Calculations on CrGaRu2 [P4/mmm, tetragonal] with r²SCAN yield a formation energy per atom of -0.2 eV atom⁻¹.